HSE predicts that K2AuCuTe2 (C2/m, no. 12) has an avg. NN distance at the K site (9 neighbors) of 3.698 Å.